When orthorhombic PdGe2 (space group Cmce, No. 64) is calculated with r2SCAN meta-GGA, the mean Bader charge on palladium atoms is -0.51 e and the mean Bader charge on germanium atoms is 0.25 e.
When monoclinic La3Pt3Al8 (space group C2/m, No. 12) is calculated with r2SCAN meta-GGA, the mean Bader charge on lanthanum atoms is 1.32 e, the mean Bader charge on platinum atoms is -3.32 e and the mean Bader charge on aluminum atoms is 0.75 e.
We ran r2SCAN meta-GGA on tetragonal Sr5Rh2Bi (space group I4/mcm, No. 140) and found that its mean Bader charge on strontium atoms is 1.20 e, its mean Bader charge on rhodium atoms is -1.94 e and its mean Bader charge on bismuth atoms is -2.11 e.
When Ba3Sr4In (space group P4/mmm) is calculated with r2SCAN meta-GGA, the mean Bader charge on barium atoms is 0.31 e, the mean Bader charge on strontium atoms is 0.25 e and the mean Bader charge on indium atoms is -1.92 e.
When orthorhombic YZn3As3 (space group Ama2, No. 40) is calculated with r2SCAN meta-GGA, the mean Bader charge on yttrium atoms is 1.83 e, the mean Bader charge on zinc atoms is 0.59 e and the mean Bader charge on arsenic atoms is -1.20 e.
We ran r2SCAN meta-GGA on hexagonal HfTiGe (space group P-62m, No. 189) and found that its mean Bader charge on hafnium atoms is 1.11 e, its mean Bader charge on titanium atoms is 0.98 e and its mean Bader charge on germanium atoms is -2.09 e.
We ran r2SCAN+rVV10 on CH5MnO4P (space group Pnma) and found that its mean Bader charge on manganese atoms is 1.57 e, its mean Bader charge on hydrogen atoms is 0.28 e, its mean Bader charge on carbon atoms is -0.73 e, its mean Bader charge on phosphorus atoms is 3.67 e and its mean Bader charge on oxygen atoms is -1.48 e.
When rhombohedral Zr2Mo3Cr (space group R-3m, No. 166) is calculated with r2SCAN meta-GGA, the mean Bader charge on zirconium atoms is 1.36 e, the mean Bader charge on molybdenum atoms is -0.86 e and the mean Bader charge on chromium atoms is -0.15 e.
When orthorhombic Pd2PtB (space group Imm2, No. 44) is calculated with r2SCAN meta-GGA, the mean Bader charge on palladium atoms is -0.01 e, the mean Bader charge on platinum atoms is -0.42 e and the mean Bader charge on boron atoms is 0.45 e.
When BiMgO2F (space group P4mm) is calculated with r2SCAN meta-GGA, the mean Bader charge on bismuth atoms is 1.93 e, the mean Bader charge on magnesium atoms is 1.76 e, the mean Bader charge on oxygen atoms is -1.40 e and the mean Bader charge on fluorine atoms is -0.90 e.
We ran r2SCAN meta-GGA on monoclinic Na2Mg3F8 (space group C2/m, No. 12) and found that its mean Bader charge on sodium atoms is 0.91 e, its mean Bader charge on magnesium atoms is 1.79 e and its mean Bader charge on fluorine atoms is -0.90 e.
When tetragonal TiNbGe2Sb2 (space group P4mm, No. 99) is calculated with r2SCAN meta-GGA, the mean Bader charge on titanium atoms is 1.29 e, the mean Bader charge on niobium atoms is 0.99 e, the mean Bader charge on germanium atoms is -0.51 e and the mean Bader charge on antimony atoms is -0.63 e.